DFT results

1. RbKSiF2Cl4 in Cm, No. 8: r²SCAN+D3(BJ) electron effective mass 0.62 m0
2. PbGa2HgBr4 in C2/m, No. 12: DFT (PBEsol) electron effective mass 0.29 m0
3. In3LiAs2Te2 in P-4m2, No. 115: TASK electron effective mass 0.12 m0
4. In2CaBaAsP in C2/m, No. 12: r²SCAN+SOC (remark: doubtful) electron effective mass 0.18 m0
5. Al4InNAs4 in Imm2: r²SCAN+rVV10 electron effective mass 0.13 m0
6. Ga3AlAsSb3 in Pmm2: HSE06 hybrid DFT electron effective mass 0.13 m0
7. CuLi4NI2 in Immm, No. 71: r²SCAN+rVV10 electron effective mass 0.40 m0
8. VTaZn3O8 in Cmc2_1, No. 36: r²SCAN+D3(BJ)-ATM (remark: doubtful) electron effective mass 4.69 m0